Computed values

Q: What does non-SCC DFTB (tight binding) give for a CSi₂(10-10) slab in P-3m1 (film 8.3 angstroms in thickness)?
A: The surface energy is 1.70 J/m².